Calculated properties

| Crystal | Case | Method | Remark | 0 K thermochemical threshold energy [eV] |
|---|---|---|---|---|
| gas-phase dissociative electron attachment e⁻ + SiCl3(acac) → SiCl2(acac)⁻ (rearranged) + Cl | acac: acetylacetonato | B2GP-PLYP-D3(BJ)//ωB97X-D3(BJ) | not checked against measurements | 1.75 |
| the gas-phase ion-pair formation e⁻ + Hf(EtCp)(NMe2)2 → Hf(EtCp)(NMe2)⁺ (rearranged) + NMe2⁻ + e⁻ | - | PBE0-D3(BJ)//ωB97X-D3(BJ) | not checked against measurements | 8.52 |
| electron-induced dipolar dissociation of gaseous SiCl(NH$_2$)$_3$ into SiCl(NH$_2$)$_2$⁺ and NH$_2$⁻ | - | CCSD(T)//ωB97X-D3(BJ) | not checked against measurements | 10.23 |
| gas-phase dissociative ionization e⁻ + CuCp(CO) → CuCp + CO⁺ + 2 e⁻ | - | r²SCAN-D4//ωB97X-D3(BJ) | not checked against measurements | 16.45 |
| gas-phase dissociative ionization e⁻ + GeEt3 → GeEt2 + C2H5⁺ + 2 e⁻ | - | r²SCAN-D4//ωB97X-D3(BJ) | not checked against measurements | 10.19 |
| gas-phase dissociative electron attachment e⁻ + GaBr3(NCMe) → GaBr2(NCMe) + Br⁻ | NCMe: acetonitrile | r²SCAN-D4//ωB97X-D3(BJ) | not checked against measurements | 0.40 |
| gas-phase ion-pair formation e⁻ + Zn(acac) → Zn⁺ + acac⁻ + e⁻ | acac: acetylacetonato | ωB97M-V//ωB97X-D3(BJ) | not checked against measurements | 8.35 |
| gas-phase RuI$_2$⁺ production via e⁻ + RuI$_2$(CO) → RuI$_2$⁺ + CO + 2e⁻ | - | r²SCAN-D4//ωB97X-D3(BJ) | not checked against measurements; a ground state's spin is unsure | 10.47 |
| dissociative electron attachment to gas-phase SiHFBr$_2$ yielding Br⁻ and SiHFBr | - | CCSD(T)//ωB97X-D3(BJ) | not checked against measurements | 0.79 |
| the gas-phase dissociative electron attachment e⁻ + AlH2F → AlH2 + F⁻ | - | B2GP-PLYP-D3(BJ)//ωB97X-D3(BJ) | not checked against measurements | 3.42 |
| the gas-phase dissociative ionization e⁻ + Ge(vinyl)2 → Ge(vinyl) + C2H3⁺ + 2 e⁻ | - | r²SCAN-D4//ωB97X-D3(BJ) | not checked against measurements | 11.76 |
| reaction SFCl(g) + e⁻ → SCl⁺(g) + F(g) + 2e⁻ | - | B2GP-PLYP-D3(BJ)//ωB97X-D3(BJ) | not checked against measurements | 12.92 |
| the gas-phase ion-pair formation e⁻ + InHF → InF⁺ + H⁻ + e⁻ | - | PBE0-D3(BJ)//ωB97X-D3(BJ) | not checked against measurements | 10.03 |
| the gas-phase dissociative ionization e⁻ + SiH3(SiMe3) → SiH2(SiMe3) + H⁺ + 2 e⁻ | - | r²SCAN-D4//ωB97X-D3(BJ) | not checked against measurements | 17.17 |
| gas-phase dissociative electron attachment e⁻ + Sb(NMe2)2 → Sb(NMe2)⁻ + NMe2 | - | B2GP-PLYP-D3(BJ)//ωB97X-D3(BJ) | not checked against measurements | 1.11 |
| gas-phase dissociative ionization e⁻ + SiMe3(NH2) → SiMe3 + NH2⁺ + 2 e⁻ | - | CCSD(T)//ωB97X-D3(BJ) | not checked against measurements | 15.77 |
| gas-phase dissociative ionization e⁻ + PtMe3(OH) → PtMe3 + OH⁺ + 2 e⁻ | - | PBE0-D3(BJ)//ωB97X-D3(BJ) | not checked against measurements | 15.94 |
| gas-phase dissociative electron attachment e⁻ + Sn(OH)(dmap) → Sn(OH) + dmap⁻ | dmap: 1-dimethylamino-2-propoxo | r²SCAN-D4//ωB97X-D3(BJ) | not checked against measurements | 2.30 |
| the gas-phase dissociative ionization e⁻ + In(OAc) → In + OAc⁺ (rearranged) + 2 e⁻ | - | ωB97M-V//ωB97X-D3(BJ) | not checked against measurements | 12.02 |
| electron-induced heterolytic cleavage InCl$_2$(NSi$_2$H$_6$) → InCl(NSi$_2$H$_6$)⁺ + Cl⁻ in the gas phase | - | ωB97M-V//ωB97X-D3(BJ) | not checked against measurements | 7.62 |
| gas-phase dissociative ionization e⁻ + Mo(tBu)Cl5 → MoCl5⁺ + tBu + 2 e⁻ | - | PBE0-D3(BJ)//ωB97X-D3(BJ) | not checked against measurements; the neutral has a lower form | 9.25 |
| gas-phase ion-pair formation e⁻ + IrCp(C2H4)(CO) → IrCp(C2H4)⁻ + CO⁺ + e⁻ | - | PBE0-D3(BJ)//ωB97X-D3(BJ) | not checked against measurements | 15.93 |
| gas-phase dissociative electron attachment e⁻ + Hf(OMe)4 → Hf(OMe)3 + OCH3⁻ | - | r²SCAN-D4//ωB97X-D3(BJ) | not checked against measurements | 3.46 |
| the gas-phase dissociative electron attachment e⁻ + TiH2Cl → TiHCl + H⁻ | - | ωB97M-V//ωB97X-D3(BJ) | not checked against measurements | 1.73 |
| electron ionization of gaseous W(C$_6$H$_6$)(CO)$_3$ with neutral loss of W(CO)$_3$ to leave C$_6$H$_6$⁺ and 2 free electrons | - | ωB97M-V//ωB97X-D3(BJ) | not checked against measurements | 12.51 |
| electron-attachment-induced fragmentation of vapor-phase BOCl into BO⁻ and neutral Cl | - | B2GP-PLYP-D3(BJ)//ωB97X-D3(BJ) | not checked against measurements | 2.65 |
| gas-phase dissociative electron attachment e⁻ + PtMe3(OH) → PtMe2(OH)⁻ + CH3 | - | PBE0-D3(BJ)//ωB97X-D3(BJ) | not checked against measurements | -0.07 |
| Os(OH)$_3$⁻ formation through loss of neutral OH in DEA to gaseous Os(OH)$_4$ | - | ωB97M-V//ωB97X-D3(BJ) | not checked against measurements; a ground state's spin is unsure | 1.96 |
| the gas-phase dissociative electron attachment e⁻ + ZnEt2(py) → ZnEt(py) + C2H5⁻ | py: pyridine | r²SCAN-D4//ωB97X-D3(BJ) | not checked against measurements | 2.83 |
| gas-phase negative-ion formation process BI + e⁻ → I + B⁻ | - | PBE0-D3(BJ)//ωB97X-D3(BJ) | not checked against measurements | 3.02 |
| dissociative electron attachment to gas-phase FeBr(CO)$_2$ yielding Br⁻ and Fe(CO)$_2$ | - | r²SCAN-D4//ωB97X-D3(BJ) | not checked against measurements; the double hybrid and the other functionals disagree; a ground state's spin is unsure | 0.51 |
| gas-phase BCl$_2$⁺ production via e⁻ + BCl$_2$(NCO) → BCl$_2$⁺ + NCO + 2e⁻ | - | CCSD(T)//ωB97X-D3(BJ) | not checked against measurements | 13.02 |